Relaxed structures from a DFT study of these cases:
- a regular Si-Si bond with added 2 F near the interface of SiO2 on Si0.75Ge0.25(001) strained to Si
- a regular Si-Si bond near the interface of SiO2 on Si0.75Ge0.25(001) strained to Si

They can include metastable forms and reference structures, such as a clean host or a free molecule. Learned potentials proposed many of the starting structures, and made any amorphous part.

A periodic cell (F2Ge20H6O69Si113), relaxed in r2SCAN:
210
Lattice="10.8886 0 0 0 10.8886 0 0.5327 0.1803 30.2467" pbc="T T T"
O 2.82 8.217 0.144
O 8.337 2.729 0.251
Si 1.658 7.124 0.584
Si 3.94 9.341 0.617
Si 1.288 1.323 0.713
Si 4.425 4.125 0.655
Si 9.158 9.124 0.747
Si 7.264 1.586 0.773
Si 9.447 3.806 0.833
Si 7.467 7.402 0.753
Si 2.822 5.437 1.833
Si 5.593 8.231 1.927
Si 2.839 0.067 1.954
Si 8.334 5.551 1.963
Si 0.112 8.227 1.965
Si 5.706 2.79 2.069
Si 8.313 10.872 2.095
Si 0.062 2.651 2.176
Si 4.22 6.799 3.239
Si 4.231 1.421 3.318
Si 1.519 4.102 3.315
Si 1.494 9.58 3.329
Si 7.025 4.177 3.396
Si 9.718 6.829 3.37
Si 6.869 9.572 3.398
Si 9.637 1.307 3.509
Si 2.896 8.198 4.636
Si 2.897 2.784 4.696
Ge 5.554 5.476 4.724
Si 8.316 8.212 4.7
Ge 5.53 0.044 4.78
Si 8.339 2.783 4.771
Ge 0.161 5.439 4.755
Ge 0.156 10.853 4.819
Ge 1.548 1.421 6.138
Si 4.218 4.103 6.132
Ge 1.563 6.864 6.113
Ge 6.964 6.86 6.13
Si 4.18 9.519 6.127
Ge 6.959 1.434 6.158
Si 9.688 4.084 6.171
Si 9.645 9.51 6.16
Si 0.157 2.75 7.543
Si 5.578 2.787 7.524
Si 2.902 5.473 7.513
Si 8.326 5.455 7.507
Si 0.145 8.191 7.504
Si 5.571 8.215 7.514
Si 2.873 10.895 7.515
Si 8.337 10.915 7.517
Si 4.226 1.403 8.839
Si 9.673 6.837 8.845
Si 9.673 1.395 8.905
Si 1.546 4.103 8.863
Si 6.974 4.104 8.886
Si 4.231 6.847 8.895
Si 1.509 9.536 8.873
Si 6.974 9.552 8.852
Si 2.92 2.768 10.225
Ge 11.035 5.463 10.213
Si 8.326 8.188 10.214
Ge 5.6 10.932 10.204
Si 8.33 2.771 10.277
Ge 5.607 5.465 10.279
Si 2.877 8.214 10.261
Ge 11.021 10.872 10.284
Ge 1.582 1.395 11.628
Si 9.681 4.15 11.637
Si 4.273 9.567 11.598
Ge 6.941 1.407 11.684
Si 4.245 4.085 11.663
Ge 1.51 6.824 11.668
Ge 7.008 6.854 11.697
Si 9.629 9.488 11.654
Si 11.084 2.813 12.924
Si 2.926 5.452 13.025
Si 5.598 8.257 13.012
Si 8.265 10.83 13.013
Si 3.008 10.932 12.997
Si 5.582 2.79 13.107
Si 8.383 5.481 13.102
Si 10.956 8.135 13.051
Si 9.652 1.448 14.132
Si 1.622 9.482 14.173
Si 4.259 6.891 14.344
Si 1.564 4.079 14.355
Si 7.006 4.133 14.447
Si 4.261 1.406 14.497
Si 6.92 9.515 14.492
Si 9.623 6.845 14.596
Si 11.016 10.847 15.234
F 9.97 9.661 15.584
Si 8.381 2.665 15.674
Si 2.789 8.14 15.695
Si 2.972 2.863 15.842
Ge 11.088 5.379 15.804
Ge 5.675 5.618 15.761
Ge 5.6 10.911 15.923
Si 8.093 8.115 16.009
O 0.536 0.458 16.701
Si 10.07 3.589 16.976
Si 4.159 4.461 17.012
Si 1.805 6.506 17.127
Si 3.905 9.628 17.056
Si 7.345 1.166 17.15
O 2.21 2.286 17.202
Si 0.671 1.861 17.495
Ge 6.663 7.004 17.529
O 8.513 0.11 17.645
O 3.018 5.503 17.581
H 2.954 10.583 17.684
Si 8.825 9.403 17.8
O 5.006 3.891 18.282
H 9.619 3.996 18.319
O 10.31 8.947 18.3
O 6.837 1.995 18.458
O 1.146 7.015 18.526
Si 5.14 8.526 18.643
O 0.419 1.463 19.018
Si 6.287 3.368 19.115
O 9.501 6.466 19.102
O 7.508 4.441 19.212
Si 10.678 7.606 19.169
F 8.02 9.012 19.153
Si 7.936 6.02 19.373
O 5.631 9.867 19.474
O 4.543 7.515 19.792
Si 10.879 1.213 20.531
O 5.739 3.062 20.589
O 9.265 1.057 20.725
O 11.004 8.055 20.688
O 7.731 6.353 20.965
Si 5.517 10.356 21.015
O 0.652 10.695 21.011
O 4.576 0.762 21.173
O 0.515 2.495 21.334
O 3.161 2.929 21.294
Si 4.449 7.62 21.411
Si 4.64 2.338 21.521
O 6.979 10.752 21.554
Si 10.897 9.352 21.653
O 1.496 4.881 21.839
O 2.942 7.201 21.812
O 4.834 9.137 21.848
Si 8.525 0.14 21.852
O 9.321 9.621 21.937
Si 1.743 3.269 22.018
O 5.467 6.616 22.153
Si 6.983 6.117 22.388
Si 2.28 6.013 22.683
O 6.999 4.553 22.838
O 5.172 2.591 23.032
O 0.784 9.073 23.034
O 8.668 0.909 23.259
O 3.485 5.221 23.416
O 1.702 2.75 23.541
O 7.627 6.983 23.601
Si 6.221 3.531 23.835
O 1.34 6.64 23.832
H 2.211 3.202 24.222
Si 0.626 8.026 24.25
O 9.966 7.718 24.477
Si 8.088 1.211 24.724
O 7.221 2.575 24.665
O 5.414 4.42 24.927
Si 3.973 5.134 24.943
Si 8.523 7.217 24.93
O 7.176 10.827 25.186
O 2.835 4.202 25.632
O 4.067 6.604 25.587
O 1.261 8.629 25.589
O 9.351 1.459 25.707
O 8.662 5.811 25.739
O 7.924 8.37 25.909
O 5.417 8.877 25.999
H 2.81 10.581 26.047
Si 6.877 9.577 26.179
O 0.766 2.729 26.431
Si 4.535 7.695 26.689
Si 2.12 9.454 26.681
Si 10.152 2.257 26.858
Si 2.052 3.583 26.902
O 9.329 3.618 27.199
Si 8.948 5.197 27.211
O 3.22 8.414 27.305
O 3.108 2.616 27.648
O 5.263 4.189 27.676
O 6.954 10.2 27.68
O 1.652 4.823 27.845
O 5.397 6.871 27.799
O 1.12 10.024 27.818
O 10.18 6.04 27.884
O 5.4 1.48 27.966
O 10.316 1.211 28.092
O 7.597 5.377 28.075
Si 4.579 2.837 28.277
Si 6.016 5.475 28.351
Si 6.167 0.262 28.726
Si 0.569 5.572 28.776
Si 11.013 10.816 28.811
O 9.92 9.774 29.414
O 1.349 6.788 29.505
O 5.096 10.229 29.522
H 7.728 7.345 29.563
O 7.222 0.96 29.722
O 10.901 4.498 29.837
O 4.461 3.116 29.87
H 2.353 2.448 29.977
O 5.775 5.389 29.958
O 0.922 0.416 30.125

A periodic cell (F2Ge20H6O69Si113, charge +1, net moment 1 μB), relaxed in r2SCAN:
210
Lattice="10.8886 0 0 0 10.8886 0 0.5327 0.1803 30.2467" pbc="T T T"
O 2.822 8.22 0.145
O 8.344 2.73 0.253
Si 4.427 4.128 0.638
Si 1.659 7.127 0.567
Si 3.945 9.345 0.603
Si 1.288 1.319 0.695
Si 7.467 7.399 0.738
Si 9.156 9.125 0.728
Si 7.268 1.587 0.757
Si 9.456 3.809 0.82
Si 2.827 5.44 1.828
Si 2.842 0.07 1.946
Si 5.598 8.232 1.919
Si 8.336 5.553 1.957
Si 0.111 8.231 1.957
Si 5.707 2.791 2.061
Si 8.319 10.872 2.089
Si 0.075 2.654 2.168
Si 4.223 6.804 3.226
Si 4.234 1.422 3.306
Si 1.526 4.107 3.306
Si 1.497 9.582 3.314
Si 7.027 4.177 3.382
Si 9.721 6.831 3.359
Si 6.873 9.573 3.387
Si 9.643 1.313 3.492
Si 2.899 8.201 4.636
Si 2.901 2.786 4.695
Ge 5.558 5.482 4.72
Si 8.321 8.214 4.7
Ge 5.534 0.048 4.775
Si 8.342 2.787 4.77
Ge 0.166 5.443 4.751
Ge 0.16 10.855 4.815
Ge 1.551 1.42 6.13
Si 4.225 4.107 6.122
Ge 1.567 6.865 6.107
Ge 6.969 6.861 6.123
Si 4.187 9.523 6.119
Ge 6.964 1.434 6.15
Si 9.695 4.087 6.163
Si 9.651 9.514 6.153
Si 0.161 2.752 7.546
Si 5.585 2.791 7.525
Si 2.908 5.475 7.515
Si 8.332 5.457 7.51
Si 0.152 8.195 7.508
Si 5.575 8.217 7.516
Si 2.88 10.897 7.518
Si 8.342 10.918 7.521
Si 4.232 1.407 8.835
Si 9.678 6.841 8.842
Si 6.98 9.552 8.848
Si 9.678 1.397 8.904
Si 1.553 4.104 8.859
Si 6.981 4.107 8.883
Si 4.237 6.848 8.892
Si 1.517 9.539 8.873
Si 2.927 2.77 10.232
Ge 11.042 5.466 10.217
Si 8.331 8.19 10.222
Ge 5.606 10.935 10.209
Si 8.335 2.773 10.286
Ge 5.613 5.468 10.287
Si 2.883 8.215 10.27
Ge 11.028 10.875 10.292
Ge 1.59 1.398 11.631
Si 9.686 4.155 11.638
Si 4.281 9.568 11.6
Ge 6.944 1.411 11.686
Si 4.252 4.087 11.666
Ge 1.518 6.823 11.671
Ge 7.014 6.857 11.702
Si 9.635 9.49 11.655
Si 11.092 2.818 12.932
Si 2.933 5.454 13.037
Si 5.605 8.261 13.024
Si 8.27 10.832 13.02
Si 3.015 10.934 13.006
Si 5.588 2.794 13.118
Si 8.39 5.484 13.114
Si 10.961 8.134 13.058
Si 9.652 1.456 14.13
Si 1.631 9.477 14.171
Si 1.571 4.081 14.364
Si 4.265 6.894 14.353
Si 4.268 1.407 14.505
Si 7.012 4.138 14.456
Si 6.929 9.519 14.5
Si 9.63 6.848 14.606
Si 11.021 10.849 15.224
F 9.973 9.668 15.575
Si 8.39 2.669 15.684
Si 2.795 8.145 15.705
Ge 11.095 5.38 15.817
Ge 5.685 5.626 15.773
Si 2.981 2.867 15.856
Ge 5.608 10.915 15.934
Si 8.101 8.121 16.023
O 0.56 0.468 16.679
Si 10.079 3.589 16.988
Si 4.17 4.466 17.025
Si 1.812 6.511 17.141
Si 3.911 9.635 17.063
Si 7.354 1.171 17.162
O 2.219 2.295 17.214
Si 0.681 1.857 17.501
Ge 6.673 7.01 17.541
O 8.526 0.116 17.644
O 3.027 5.508 17.585
H 2.958 10.591 17.685
Si 8.837 9.411 17.812
O 5.019 3.895 18.287
H 9.625 3.996 18.33
O 10.322 8.953 18.303
O 6.846 2 18.464
O 1.155 7.022 18.535
Si 5.146 8.534 18.653
O 0.417 1.429 19.009
Si 6.298 3.372 19.127
O 9.511 6.474 19.103
O 7.52 4.445 19.211
Si 10.688 7.615 19.182
F 8.027 9.018 19.158
Si 7.95 6.022 19.384
O 5.637 9.877 19.475
O 4.546 7.52 19.793
Si 10.885 1.214 20.533
O 5.751 3.068 20.598
O 9.272 1.059 20.725
O 11.011 8.066 20.697
O 7.738 6.358 20.969
Si 5.523 10.364 21.02
O 0.662 10.704 21.03
O 4.582 0.771 21.174
O 0.523 2.513 21.303
O 3.17 2.941 21.291
Si 4.452 7.626 21.414
Si 4.645 2.346 21.527
O 6.987 10.756 21.554
Si 10.905 9.36 21.668
O 1.501 4.893 21.828
O 2.945 7.211 21.813
O 4.84 9.143 21.847
Si 8.532 0.146 21.856
O 9.328 9.628 21.947
Si 1.747 3.28 22.005
O 5.47 6.619 22.15
Si 6.985 6.12 22.391
Si 2.284 6.019 22.681
O 7.005 4.557 22.84
O 5.175 2.597 23.038
O 0.791 9.076 23.048
O 8.671 0.923 23.259
O 3.491 5.224 23.409
O 1.691 2.756 23.526
O 7.625 6.99 23.603
Si 6.226 3.537 23.839
O 1.349 6.639 23.836
H 2.212 3.194 24.206
Si 0.63 8.022 24.257
O 9.97 7.71 24.477
Si 8.088 1.217 24.723
O 7.223 2.582 24.674
O 5.42 4.43 24.929
Si 3.976 5.138 24.936
Si 8.525 7.218 24.928
O 7.177 10.83 25.181
O 2.841 4.199 25.623
O 4.062 6.606 25.588
O 1.256 8.619 25.605
O 9.349 1.456 25.714
O 8.657 5.81 25.738
O 7.931 8.372 25.909
O 5.422 8.878 25.991
H 2.805 10.582 26.035
Si 6.881 9.578 26.168
O 0.768 2.729 26.423
Si 4.538 7.699 26.682
Si 2.125 9.454 26.678
Si 10.155 2.259 26.853
Si 2.053 3.583 26.888
O 9.335 3.62 27.204
Si 8.948 5.198 27.205
O 3.23 8.423 27.308
O 3.106 2.618 27.645
O 5.263 4.193 27.675
O 6.957 10.199 27.674
O 1.654 4.824 27.835
O 5.401 6.877 27.796
O 1.136 10.03 27.828
O 10.177 6.044 27.883
O 5.403 1.486 27.962
O 10.325 1.218 28.096
O 7.601 5.375 28.08
Si 4.577 2.84 28.266
Si 6.019 5.479 28.34
Si 6.171 0.265 28.711
Si 0.572 5.575 28.759
Si 11.015 10.818 28.803
O 9.917 9.773 29.402
O 1.353 6.791 29.496
O 5.101 10.236 29.517
H 7.726 7.339 29.55
O 7.226 0.96 29.715
O 10.912 4.506 29.835
H 2.349 2.432 29.947
O 4.456 3.117 29.865
O 5.776 5.394 29.953
O 0.905 0.406 30.14

A periodic cell (F2Ge20H6O69Si113, charge +2), relaxed in r2SCAN:
210
Lattice="10.8886 0 0 0 10.8886 0 0.5327 0.1803 30.2467" pbc="T T T"
O 2.819 8.221 0.147
O 8.346 2.728 0.254
Si 4.423 4.125 0.62
Si 1.655 7.126 0.551
Si 3.944 9.345 0.59
Si 1.282 1.312 0.677
Si 7.266 1.584 0.742
Si 7.461 7.392 0.723
Si 9.149 9.122 0.71
Si 9.46 3.809 0.807
Si 2.826 5.44 1.824
Si 2.838 0.07 1.94
Si 5.597 8.229 1.912
Si 8.332 5.551 1.951
Si 0.104 8.232 1.951
Si 5.702 2.789 2.053
Si 8.32 10.868 2.084
Si 0.081 2.654 2.16
Si 4.22 6.804 3.214
Si 4.233 1.419 3.296
Si 1.525 4.106 3.297
Si 9.718 6.83 3.349
Si 1.494 9.581 3.3
Si 7.023 4.174 3.369
Si 6.872 9.571 3.377
Si 9.643 1.315 3.476
Si 2.897 8.2 4.635
Si 2.899 2.783 4.695
Ge 0.165 5.443 4.747
Ge 5.557 5.484 4.715
Si 8.319 8.212 4.7
Ge 5.534 0.047 4.771
Si 8.339 2.786 4.767
Ge 0.158 10.853 4.811
Ge 1.548 1.416 6.123
Ge 6.963 1.43 6.143
Si 4.226 4.106 6.112
Ge 1.564 6.862 6.1
Ge 6.967 6.858 6.117
Si 4.187 9.523 6.111
Si 9.651 9.513 6.147
Si 9.695 4.086 6.155
Si 0.159 2.75 7.548
Si 5.585 2.792 7.526
Si 2.908 5.473 7.516
Si 8.332 5.456 7.512
Si 0.154 8.194 7.511
Si 5.573 8.215 7.518
Si 2.88 10.894 7.521
Si 8.341 10.917 7.524
Si 4.232 1.408 8.83
Si 9.677 6.84 8.839
Si 6.979 9.548 8.846
Si 9.678 1.396 8.903
Si 1.555 4.1 8.854
Si 6.981 4.106 8.881
Si 4.237 6.846 8.889
Si 1.519 9.536 8.872
Si 2.929 2.77 10.238
Ge 11.044 5.464 10.221
Si 8.33 8.187 10.228
Ge 5.605 10.934 10.214
Si 8.334 2.773 10.295
Ge 5.614 5.468 10.296
Si 2.885 8.211 10.279
Ge 11.031 10.875 10.299
Ge 1.593 1.397 11.632
Si 9.686 4.156 11.64
Si 4.284 9.565 11.601
Ge 6.94 1.411 11.688
Si 4.254 4.086 11.67
Ge 1.521 6.816 11.672
Ge 7.015 6.855 11.706
Si 9.638 9.487 11.655
Si 11.096 2.819 12.943
Si 5.606 8.261 13.039
Si 8.269 10.829 13.025
Si 3.019 10.934 13.015
Si 5.589 2.794 13.133
Si 2.935 5.45 13.051
Si 8.393 5.484 13.127
Si 10.962 8.127 13.063
Si 9.645 1.46 14.127
Si 1.638 9.465 14.165
Si 1.573 4.079 14.377
Si 4.265 6.894 14.363
Si 4.268 1.405 14.515
Si 7.014 4.139 14.466
Si 6.934 9.52 14.508
Si 9.634 6.847 14.615
Si 11.026 10.848 15.208
F 9.981 9.672 15.574
Si 8.398 2.67 15.696
Si 2.796 8.147 15.719
Ge 11.1 5.38 15.835
Ge 5.691 5.632 15.788
Si 2.988 2.87 15.879
Ge 5.614 10.916 15.948
Si 8.107 8.126 16.039
O 0.598 0.486 16.641
Si 10.086 3.587 17.004
Si 4.178 4.471 17.043
Si 3.915 9.638 17.072
Si 7.362 1.174 17.175
O 2.226 2.309 17.239
Si 1.816 6.514 17.16
Si 0.69 1.851 17.508
O 8.539 0.122 17.643
O 3.034 5.513 17.594
Ge 6.683 7.012 17.553
H 2.964 10.594 17.695
Si 8.848 9.418 17.827
O 5.031 3.9 18.297
H 9.632 3.994 18.345
O 10.332 8.959 18.312
O 6.853 2.004 18.471
O 1.16 7.029 18.549
Si 5.15 8.539 18.666
O 0.402 1.377 18.994
Si 6.309 3.376 19.142
O 9.517 6.482 19.109
O 7.532 4.449 19.213
Si 10.694 7.623 19.2
F 8.03 9.026 19.164
Si 7.961 6.023 19.399
O 5.637 9.886 19.475
O 4.547 7.523 19.795
Si 10.886 1.21 20.532
O 5.762 3.071 20.609
O 9.274 1.06 20.727
O 11.014 8.076 20.711
O 7.742 6.36 20.978
Si 5.525 10.371 21.026
O 0.668 10.713 21.053
O 4.584 0.777 21.174
O 0.533 2.532 21.253
O 3.178 2.952 21.286
Si 4.451 7.63 21.42
Si 4.647 2.351 21.533
O 6.991 10.759 21.552
Si 10.909 9.369 21.689
O 1.504 4.905 21.81
O 2.943 7.223 21.815
O 4.845 9.146 21.847
Si 8.533 0.152 21.862
Si 1.746 3.292 21.983
O 9.331 9.635 21.961
O 5.468 6.617 22.146
Si 6.981 6.12 22.399
Si 2.282 6.024 22.675
O 7.005 4.557 22.845
O 5.173 2.598 23.046
O 0.794 9.08 23.067
O 8.666 0.938 23.26
O 3.49 5.226 23.401
O 1.667 2.762 23.501
O 7.615 6.994 23.608
Si 6.224 3.539 23.846
O 1.347 6.636 23.835
H 2.195 3.186 24.184
Si 0.627 8.014 24.265
O 9.967 7.7 24.475
Si 8.081 1.22 24.725
O 7.218 2.586 24.687
O 5.417 4.437 24.93
Si 3.969 5.14 24.928
Si 8.521 7.216 24.929
O 7.173 10.828 25.175
O 2.836 4.195 25.612
O 4.05 6.605 25.589
O 1.245 8.599 25.624
O 9.341 1.449 25.721
O 8.648 5.806 25.737
O 7.933 8.37 25.913
O 5.42 8.875 25.983
H 2.793 10.574 26.019
Si 6.879 9.574 26.159
O 0.763 2.725 26.415
Si 4.535 7.699 26.675
Si 2.122 9.449 26.676
Si 10.152 2.258 26.85
Si 2.049 3.58 26.873
O 9.336 3.619 27.21
Si 8.943 5.195 27.201
O 3.235 8.428 27.313
O 3.099 2.616 27.638
O 5.258 4.193 27.673
O 6.954 10.196 27.668
O 1.651 4.82 27.826
O 5.4 6.878 27.793
O 1.145 10.032 27.835
O 10.17 6.045 27.883
O 5.4 1.487 27.959
O 10.328 1.223 28.101
O 7.599 5.371 28.085
Si 4.569 2.84 28.255
Si 6.016 5.48 28.33
Si 6.169 0.264 28.696
Si 0.57 5.575 28.744
Si 11.013 10.817 28.796
O 9.91 9.769 29.389
O 1.353 6.79 29.485
H 7.717 7.333 29.537
O 5.099 10.239 29.513
O 7.224 0.955 29.709
O 10.917 4.512 29.834
H 2.339 2.415 29.919
O 4.443 3.114 29.859
O 5.77 5.395 29.948
O 0.885 0.392 30.153

A periodic cell (F2Ge20H6O69Si113), relaxed in r2SCAN:
210
Lattice="10.8886 0 0 0 10.8886 0 0.5327 0.1803 30.2467" pbc="T T T"
O 2.823 8.221 0.143
O 8.336 2.733 0.242
Si 4.417 4.124 0.634
Si 1.665 7.125 0.582
Si 3.947 9.341 0.62
Si 1.293 1.305 0.697
Si 9.159 9.116 0.749
Si 7.264 1.582 0.753
Si 9.445 3.806 0.835
Si 7.464 7.4 0.755
Si 2.824 5.438 1.828
Si 5.594 8.232 1.931
Si 2.845 0.071 1.954
Si 5.703 2.79 2.049
Si 8.332 5.551 1.965
Si 0.115 8.226 1.964
Si 8.311 10.874 2.084
Si 0.064 2.641 2.162
Si 4.216 6.805 3.239
Si 4.231 1.431 3.316
Si 1.515 4.104 3.306
Si 1.491 9.588 3.327
Si 7.014 4.179 3.389
Si 9.715 6.834 3.37
Si 6.868 9.581 3.395
Si 9.63 1.315 3.499
Si 2.892 8.209 4.636
Si 2.895 2.797 4.694
Ge 5.55 5.485 4.723
Si 8.316 8.225 4.699
Ge 5.53 0.056 4.778
Si 8.335 2.792 4.766
Ge 0.161 5.446 4.751
Ge 0.15 10.868 4.811
Ge 1.537 1.436 6.133
Si 4.21 4.121 6.134
Ge 1.557 6.878 6.113
Ge 6.958 6.876 6.126
Si 4.176 9.535 6.127
Ge 6.955 1.448 6.159
Si 9.681 4.098 6.168
Si 9.639 9.534 6.157
Si 0.15 2.769 7.543
Si 5.575 2.807 7.521
Si 2.897 5.495 7.52
Si 8.323 5.477 7.503
Si 0.144 8.225 7.496
Si 5.567 8.231 7.516
Si 2.867 10.918 7.51
Si 8.329 10.932 7.524
Si 4.211 1.433 8.834
Si 9.664 6.882 8.827
Si 9.664 1.419 8.907
Si 1.537 4.125 8.867
Si 6.968 4.129 8.883
Si 4.228 6.87 8.904
Si 1.512 9.56 8.879
Si 6.958 9.574 8.864
Ge 5.567 0.07 10.206
Si 2.922 2.8 10.235
Ge 11.032 5.522 10.185
Si 8.313 8.206 10.221
Si 8.321 2.801 10.278
Ge 5.599 5.48 10.289
Si 2.885 8.247 10.276
Ge 11.024 10.905 10.282
Ge 1.58 1.432 11.636
Si 9.665 4.229 11.598
Si 9.624 9.521 11.637
Si 4.259 9.611 11.64
Ge 6.899 1.448 11.673
Si 4.239 4.115 11.695
Ge 1.526 6.841 11.668
Ge 6.987 6.872 11.714
Si 11.112 2.945 12.857
Si 10.96 8.156 13.019
Si 5.596 8.286 13.039
Si 8.246 10.879 12.964
Si 2.94 5.496 13.071
Si 8.35 5.481 13.121
Si 2.973 10.964 13.055
Si 5.559 2.811 13.152
Si 9.623 1.597 13.952
Si 1.57 9.483 14.209
Si 1.583 4.106 14.391
Si 4.26 6.948 14.415
Si 6.983 4.136 14.524
Si 9.665 6.844 14.54
Si 6.973 9.523 14.481
Si 4.243 1.434 14.576
Si 11.028 0.169 15.028
F 9.7 10.222 15.495
Si 8.404 2.614 15.683
Ge 11.09 5.41 15.809
Si 2.769 8.203 15.774
Si 2.99 2.949 15.942
Ge 5.704 5.696 15.863
Ge 5.629 10.887 15.919
Si 8.268 8.136 15.97
O 0.831 0.868 16.289
Si 10.047 3.632 16.973
Si 4.116 4.597 17.115
Si 4.007 9.606 17.141
Si 7.375 1.065 17.176
Si 1.71 6.603 17.188
O 2.259 2.517 17.398
Si 0.72 1.982 17.457
F 10.879 9.703 17.482
Ge 6.911 7.018 17.567
Si 9.294 9.451 17.58
O 2.943 5.623 17.692
O 8.441 10.841 17.788
H 3.124 10.564 17.865
H 9.538 3.994 18.299
O 6.766 1.954 18.404
O 4.949 3.934 18.355
O 0.877 7.204 18.464
Si 5.34 8.468 18.66
O 11.193 1.245 18.826
O 9.378 8.581 18.972
Si 6.227 3.303 19.117
O 7.467 4.336 19.256
O 9.598 6.056 19.416
Si 10.466 7.433 19.413
Si 7.969 5.866 19.468
O 5.938 9.742 19.533
O 4.681 7.452 19.78
Si 10.876 1.117 20.395
O 5.729 2.964 20.596
O 9.277 1.014 20.713
O 11.023 7.924 20.854
O 0.647 10.608 20.924
O 7.641 6.297 21.008
Si 5.609 10.286 21.032
O 4.604 0.657 21.096
O 0.579 2.44 21.08
O 3.172 2.825 21.313
Si 4.48 7.563 21.39
Si 4.642 2.22 21.516
O 1.513 4.84 21.698
O 2.95 7.159 21.716
Si 10.914 9.315 21.689
O 7.004 10.757 21.674
O 4.872 9.077 21.831
Si 8.567 0.14 21.891
Si 1.714 3.223 21.904
O 9.344 9.611 21.982
O 5.418 6.556 22.226
Si 6.93 6.045 22.442
Si 2.258 5.977 22.579
O 6.951 4.475 22.862
O 5.177 2.449 23.03
O 0.807 9.12 23.087
O 8.736 0.941 23.279
O 1.51 2.75 23.432
O 3.426 5.174 23.361
O 7.588 6.911 23.643
O 1.297 6.613 23.704
Si 6.176 3.436 23.844
H 1.971 3.207 24.143
Si 0.615 7.983 24.221
O 9.946 7.684 24.413
Si 8.102 1.183 24.736
O 7.193 2.521 24.698
O 5.323 4.322 24.899
Si 3.912 5.096 24.889
Si 8.528 7.173 24.934
O 7.214 10.767 25.153
O 4.062 6.566 25.531
O 2.745 4.208 25.585
O 1.239 8.482 25.61
O 8.7 5.772 25.744
O 9.336 1.433 25.751
O 7.946 8.325 25.925
O 5.435 8.833 25.951
H 2.74 10.499 25.952
Si 6.89 9.535 26.161
O 0.757 2.704 26.432
Si 4.541 7.655 26.635
Si 2.097 9.379 26.648
Si 10.152 2.233 26.886
Si 2.039 3.57 26.886
O 9.338 3.597 27.238
Si 8.967 5.179 27.226
O 3.238 8.383 27.268
O 3.127 2.614 27.598
O 5.298 4.163 27.655
O 5.402 6.838 27.749
O 6.941 10.178 27.656
O 1.116 9.976 27.791
O 1.658 4.795 27.858
O 10.196 6.03 27.889
O 5.397 1.461 27.957
O 10.341 1.187 28.114
O 7.612 5.377 28.079
Si 4.586 2.826 28.254
Si 6.026 5.459 28.33
Si 6.173 0.246 28.711
Si 0.584 5.565 28.782
Si 11.034 10.776 28.806
O 9.931 9.748 29.413
O 1.368 6.786 29.497
O 5.11 10.221 29.525
H 7.72 7.348 29.565
O 7.237 0.954 29.694
O 4.445 3.12 29.844
H 2.341 2.428 29.948
O 10.909 4.505 29.851
O 5.763 5.388 29.935
O 0.966 0.361 30.113
